Simulation summary

Compound  System  Method  Remark  Isotropic ¹¹⁵In hyperfine coupling [MHz]  Principal ¹¹⁵In hyperfine value (smallest in size) [MHz]  Principal ¹¹⁵In hyperfine value (middle in size) [MHz]  Principal ¹¹⁵In hyperfine value (largest in size) [MHz]
amorphous InGaZnO4  In atom (neighbours O at 2.11, 2.12, 2.12, 2.20, 2.26 and 2.34 Å; nearest metal In at 3.16 Å; 4.02 Å from the defect) at an O vacancy holding two H (charge +1; as one H on metal and a hydroxyl; the missing O was bonded to 1 In and 2 Ga; nearest metals Ga at 2.0 Å, Ga at 2.2 Å, In at 2.3 Å, Zn at 2.9 Å and Zn at 3.0 Å)  LAK on r2SCAN geometries  not checked against measurements; a learned potential made the glass; it may ionize in a larger cell; the isotropic part lacks core polarization; this form is never the stable one in HSE06  133  131  132  137